First-principles data

1. unsupported (111) nanosheet comprising 6 cationic layers of orthorhombic Pca21-ZrO2, polar axis c, with 1 × (OH⁻ added on the positive face and H⁺ added on the negative face), doped with 1 Ge for Zr per 46 Å² cell, dopants in the middle layers: r2SCAN+rVV10 (remark: not checked against measurements) solution energy (taking up rutile GeO2 and giving off monoclinic ZrO2) 1.147 eV per Ge
2. a free-standing (101) film of 6 cation layers cut from anatase (I41/amd) TiO2, 2×1 cell, bare, doped with 1 Ge for Ti per 39 Å² cell, dopants in the second cation layer: r2SCAN on r2SCAN+rVV10 geometries (remark: not checked against measurements) solution energy (taking up rutile GeO2 and giving off rutile TiO2) 0.323 eV per Ge, change on doping in the vacuum-level step (face near the dopants minus far face) -0.02 eV